Calculated properties

We ran DFT-r2SCAN on Mo6LaSe4S4(001) [P1, #1] (terminated by La over Se and MoS) and found that its WF is 1.86 eV.